Within HSE06, As₂BeCs₄ in R3̄m, No. 166 is found to have an elastic-constant Debye temperature TD of 119.8 K. Within PBEsol, AsSb₃Y₄ in Cmmm, No. 65 is found to have an elastic-constant Debye temperature TD of 285.3 K. LaYO3 in P21/m was studied in PBEsol, where its elastic-constant Debye temperature TD equals 343.6 K. Within PET-OMAD-S (machine-learned potential), Al₂As₃In₂Sb in Amm2, No. 38 is found to have an elastic-constant Debye temperature TD of 258.8 K. Within HSE06, BaIrRh in Imma, No. 74 is found to have an elastic-constant Debye temperature TD of 239.0 K. Within HSE06, HgSeSn in P3m1, No. 156 is found to have an elastic-constant Debye temperature TD of 94.50 K. Au₃Nb in P4/mmm, No. 123 was studied in HISS, where its elastic-constant Debye temperature TD equals 223.7 K. BeS₄SeZn₄ in R3m, No. 160 was studied in PBEsol, where its elastic-constant Debye temperature TD equals 361.1 K. GeSi₂Sn₃ in Imm2, No. 44 was studied in GFN1-xTB (tight binding), where its elastic-constant Debye temperature TD equals 227.4 K. Within HSE12, AlSiTi₂ in P4/mmm, No. 123 is found to have an elastic-constant Debye temperature TD of 642.2 K. Within PBEsol, Al₂InN₄Sc in P4̄m2, No. 115 is found to have an elastic-constant Debye temperature TD of 558.5 K. Ga₃La₄Si₅ in Cm, No. 8 was studied in PBEsol, where its elastic-constant Debye temperature TD equals 326.5 K. H₄Rb₂Zn in I4/mmm, No. 139 was studied in LDA, where its elastic-constant Debye temperature TD equals 266.6 K. Sc2GaN3 in Pmmn was studied in PBEsol, where its elastic-constant Debye temperature TD equals 703.3 K. AgK₂LiO₄Th in Cm, No. 8 was studied in PBEsol, where its elastic-constant Debye temperature TD equals 230.7 K. AgScZr₂ in P4mm, No. 99 was studied in PBEsol, where its elastic-constant Debye temperature TD equals 283.7 K.